Computed values

Calculations on a surface Ag atom (bonded to H and 9 Ag; 0.1 Å above the adsorbate-free surface's top heavy atom; one of 2 alike) beside the adsorbed product of the step N2H4 → NHNH2* + H* (N2H4 dissociates at a bond to H) on Ag(111) (clean surface) (coverage = 0.87/nm2) with r2SCAN ΔSCF on r2SCAN+rVV10 geometries (remark: the product may have lower forms) yield an Ag 3d5/2 BE (vs. E<sub>F</sub>, one-point calibration to experiment) of 368.23 eV, a ΔE<sub>B</sub>(Ag 3d5/2) relative to the substrate line of -0.08 eV, an Ag 3d5/2 BE shift from the substrate line (initial-state part only) of -0.10 eV and a relaxation contribution to the Ag 3d5/2 chemical shift with respect to the substrate peak of 0.02 eV.